{"compound": "YNbMo4", "space_group": "F-43m, no. 216", "system": "neutral yttrium antisite on the niobium site, 24-atom cell, from the pure elements", "method": "PBEsol", "formation energy E_f [eV]": 0.3}
{"compound": "InBAsP", "space_group": "Pmn21", "system": "(100) surface, 7.4 Å film", "method": "PBEsol", "electron affinity (EA) [eV]": 4.1}
{"compound": "MoIrCuAl6(1 0 0) slab", "space_group": "I4mm, no. 107", "system": "6.0 Å film", "method": "PET-MAD-S 1.6 (machine-learned potential)", "γ_surf [J/m²]": 1.2}
{"compound": "Hf2ZrS4Te2", "space_group": "C2/m", "method": "r²SCAN+D3(BJ)", "directionally averaged hole effective mass (harmonic mean) [m₀]": 0.323}
{"compound": "CoNi2Al3", "space_group": "Cmmm", "system": "(010) surface, 6.1 Å film", "method": "PBE", "γ_surf [J/m²]": 1.6}
{"compound": "Zr2CO", "space_group": "R-3m, no. 166", "method": "PBE", "volume [Å3/atom]": 13}
{"compound": "InGaAl2N4", "space_group": "Cm", "method": "PBE", "volume [Å3/atom]": 12}
{"compound": "FeSbAs", "space_group": "Pmn21", "method": "r2SCAN", "remark": "doubtful: it includes the strain energy of another functional's geometry", "formation enthalpy [eV per atom]": 0.0}
{"compound": "PdPb2Sn2(1 0 0) slab", "space_group": "P2/c, no. 13", "system": "18.1 Å film", "method": "PBE", "near-Fermi-level density of states (DOS, window half-width ≈ 0.2 eV) [states/eV per atom]": 0.452}
{"compound": "Zn2CdHgSe4", "space_group": "P-42m, no. 111", "method": "r2SCAN", "directionally averaged hole effective mass (harmonic mean) [m₀]": 0.166}
{"compound": "B2 CoFe(1 1 0) slab", "space_group": "Pm-3m, no. 221", "system": "10.0 Å film", "method": "PBE", "average nearest-neighbor distance [Å]": 2.424, "slab thickness between the outermost nuclei [Å]": 8.072, "minimum interatomic distance [Å]": 2.364}
{"compound": "FeCo2", "space_group": "I4/mmm", "system": "(001) surface, 10.6 Å film", "method": "PBEsol", "γ_surf [J/m²]": 3.1}
{"compound": "PbSi2N4", "space_group": "Pm, no. 6", "method": "GFN1-xTB (tight binding)", "remark": "doubtful", "directionally averaged hole effective mass (harmonic mean) [m₀]": 2.895}
{"compound": "NbC", "space_group": "Immm, no. 71", "method": "PBEsol", "near-Fermi-level density of states (DOS, window half-width ≈ 0.4 eV) [states/eV per atom]": 0.368}
{"compound": "Hf3S5Se", "space_group": "R3, no. 146", "system": "two-dimensional crystal, 2 layers", "method": "r²SCAN+D3(BJ)", "electron band mass [m₀]": 0.45}
{"compound": "ilmenite-type MgGeO3(0001) slab", "space_group": "R-3, no. 148", "system": "13.9 Å film", "method": "PBE", "average nearest-neighbor distance [Å]": 1.917, "slab thickness between the outermost nuclei [Å]": 12.10, "minimum interatomic distance [Å]": 1.866}